Computed values

Compound & Space group & Functional & K [GPa] \\
\hline
Co3In4 & R-3m & DFT-r2SCAN & 81.4 \\
Ga3PdLa4 & Pmm2, no. 25 & DFT-r2SCAN & 53.4 \\
Cu3Ru6Sb8 & P-3m1, no. 164 & DFT-r2SCAN & 141 \\
Al6VHf & P4/mmm, no. 123 & DFT-r2SCAN & 121 \\
IrPd5 & Cmmm & DFT-r2SCAN & 197 \\
Zn6Hf6N & Fd-3m, no. 227 & DFT-r2SCAN & 126 \\
Mn8La21C12Sb7 & Fm-3m, no. 225 & DFT-r2SCAN & 57.7 \\
CsGaH4 & Pnma & DFT-r2SCAN & 9.6 \\
Ga4Rh3NiLa2 & P-4m2, no. 115 & DFT-r2SCAN & 116 \\
HfTi4Zn5 & P4/mmm & DFT-r2SCAN & 117 \\
Nb4TiS8 & P6_3/mmc, no. 194 & DFT-r2SCAN & 83.0 \\
Ni21Tm2B6 & Fm-3m, no. 225 & DFT-r2SCAN & 222 \\
ordered GaSb0.25As0.75 & P-43m, no. 215 & r2SCAN+rVV10 & 68.9 \\
Co4ZrSc2Ge4 & Immm, no. 71 & DFT-r2SCAN & 115 \\
NiSr8 & Fm-3m, no. 225 & DFT-r2SCAN & 13.0 \\
Ti5B2Sb & I4/mcm, no. 140 & DFT-r2SCAN & 139 \\